Computed values

Mo(C$_2$H$_5$)F$_4$* on Mo(110); optB88-vdW//rev-vdW-DF2 (remark: the same calculation in rev-vdW-DF2 missed its lab check; some starts fell apart, so it may be short-lived); formation energy ΔE$_f$ with respect to solid molybdenum and gaseous CH$_4$, HF and H$_2$: -3.17 eV
I–Ta pair (neutral atoms, isolated), state: lowest found, energy reference: free atoms; scalar-relativistic PBE0 (remark: not checked against measurements; lacks spin-orbit coupling, which matters here); interaction potential at an internuclear distance of 1.1 Å: 198.4 eV; interaction potential at an internuclear distance of 1.2 Å: 131.8 eV; interaction potential at an internuclear distance of 1.3 Å: 88.97 eV; interaction potential at an internuclear distance of 1.4 Å: 60.18 eV; interaction potential at an internuclear distance of 1.5 Å: 39.80 eV; interaction potential at an internuclear distance of 1.6 Å: 25.68 eV
reduced-density amorphous InGaZnO$_4$ (ρ = 4.75 g cm⁻³), O atom (bonded to 2 In and 1 Ga; 3.85 Å from the defect) at an O vacancy holding one H (charge +1; as H on metal; the missing O was bonded to 2 Ga and 1 Zn; nearest metals Zn at 2.0 Å, Ga at 2.5 Å, Ga at 3.3 Å, In at 3.6 Å and In at 3.7 Å); r2SCAN (remark: such values missed their lab check; a learned potential made the glass; includes a lasting rearrangement of the glass); ¹⁷O C_Q: 4.57 MHz; asymmetry η$_Q$ of the quadrupole coupling tensor: 0.29
gaseous TaCl3(NH2), name: amidotrichlorotantalum; ωB97M-V//ωB97X-D3(BJ) (remark: spin-contaminated); energy change on structural relaxation of the anion after vertical electron attachment: -0.68 eV
second reaction intermediate for Si–N bond cleavage by HF in the silicon nitride cluster model Si(OH)$_2$F-NHSiH$_3$ in aqueous solution, 3 further explicit waters, etchant at 1 mol/L, associative path; at this point: adduct; ωB97M-V/SMD//B3LYP-D4; Si-N Wiberg bond order (bond to the leaving group): 0.41; IAO charge on the central Si atom: 1.96 e; leaving N atom charge (IAO): -0.94 e
bare Si(111), with adatoms and rest atoms (2×2), surface Si atom (bonded to 3 Si; 0.7 Å below the surface's top heavy atom; one of 3 alike); r2SCAN+rVV10 (remark: the real surface's full reconstruction is left out); length of the Si–Si bond: 2.35 Å
N in place of one Si atom 1.4 Å below the Si-terminated NiSi2(111) surface, N relaxes off the site; RPBE on rescaled rev-vdW-DF2 geometries (remark: the same calculation in rev-vdW-DF2 missed its lab check on pure metals; metastable, as a structure with a displaced host atom lies lower); substitution energy of N for Si (N referenced to gas-phase NH$_3$ minus 3/2 H$_2$, Si to solid Si): 3.37 eV; energy of segregation from the corresponding site 4.6 Å deep to this site (negative if favorable): 0.08 eV
CH3C(O)CC(CH3)O adsorbed on Al/Rh-terminated RhAl(110); rev-vdW-DF2; d$_{min}$(O–Al), adsorbate O to surface Al: 1.86 Å; d$_{min}$(C–Rh), adsorbate C to surface Rh: 2.25 Å; r$_{max}$(C–C), adsorbate-internal bonds: 1.50 Å; intra-adsorbate C–O bond length: 1.30 Å
transformation of Hf(OH)$_3$(OAl(OH)$_2$(H$_2$O)) into Al(OH)$_3$(H$_2$O) and HfCl(OH)$_3$ by reaction with HCl under aqueous conditions, undissociated species, c = 1 mol/L, pure H2O as implicit solvent only; PBE0-D3(BJ)/SMD//B3LYP-D4 (remark: checked against only a few measurements); G(products) − G(reactants) at 25 °C: -29.5 kJ/mol
polar Pca2_1 Hf$_{0.5}$Zr$_{0.5}$O$_2$(111) slab between the (0001) faces of two ruthenium electrodes shorted together, 6 cation monolayers, chemically ordered, hcp Ru epitaxially strained to the film, sharp interfaces, monodomain, P referenced to Fm-3m fluorite, 1/2 ML N added at the top interface (1 ML = one per outermost cation), P pointing up; RPBE on r2SCAN+rVV10 geometries (remark: not checked against measurements); normal component of the electric field within the film (negative if directed against the polarisation): 1.8 MV/cm
3-layer stack of MoSi2N4 in AbBcBbA CaAbAaC AcCbCcA stacking, registry given bottom first, anions in caps; HSE06 on r2SCAN+rVV10 geometries (remark: not checked against measurements); absolute Γ-point VBM position (referenced to the vacuum above): -5.816 eV; share of the VBM partial charge density in layer 1 from the bottom: 3 %; share of the VBM partial charge density in layer 2 from the bottom: 58 %; share of the VBM partial charge density in layer 3 from the bottom: 39 %; CBM energy at the K point referenced to the top-surface vacuum level: -3.618 eV; share of the CBM partial charge density in layer 1 from the bottom: 100 %
vacuum-separated ZrO$_2$ (100) slab containing 6 cation planes and constructed from the non-centrosymmetric orthorhombic structure (space group Pca2_1), polar along c, each face carrying 1 NH$_3$ per 26 Å² surface cell; r2SCAN on r2SCAN+rVV10 geometries (remark: not checked against measurements; sensitive to the arrangement of H); absolute value of the vacuum-level discontinuity across the film: 0.00 eV
amorphous Ta3N5, reaction Ta-N + H2O → Ta-OH + H-N of one molecule with one Ta-N bond, at the bond with the lowest transition state found; rev-vdW-DF2 on r2SCAN+rVV10 geometries (remark: barely checked against measurements; a learned potential made the glass; probably about 0.2 eV too low, to judge by coupled cluster on molecules; the search is unsure in glasses with a metal; the molecule may have easier ways to react; the attacked bond doesn't fully break); E$_{act}$ with respect to the molecule's most favorable state next to the bond: 0.05 eV
gaseous AsO2F, name: fluorodioxoarsenic; binary-encounter-Bethe (BEB) theory on Hartree-Fock orbitals with an ωB97M-V threshold (remark: not checked against measurements); maximum total EI cross section: 5.99 Å²; electron ionization (EI) cross-section peak energy: 102 eV
hydrogen interstitial defect in amorphous In-Ga-Zn oxide of metal composition In:Ga:Zn = 2:1:1, defect charge -1, Ga–H bond of 1.57 Å, H to nearest O 2.59 Å; r2SCAN (remark: a learned potential made the glass; this method's wavenumbers just missed their lab check); largest harmonic wavenumber of the hydrogen vibrations: 1818 cm-1; Bader atomic charge of H: -0.41 e
V_O+2H complex in a-InGaO (In:Ga = 1:2), mean across sites; HSE06 (relaxed in HSE06) + transition-state theory with r2SCAN prefactors (remark: a learned potential made the glass; not checked against measurements; a larger cell would probably lower r2SCAN's barrier at some sites); log10 of the per-second rate, lowest barrier, for 2 M–H → H$_2$ at charge 0 and 100 °C: -10.7; log10 of the per-second rate, lowest barrier, for 2 M–H → H$_2$ at charge 0 and 250 °C: -3.6; log10 of the per-second rate, lowest barrier, for 2 M–H → H$_2$ at charge 0 and 400 °C: 0.4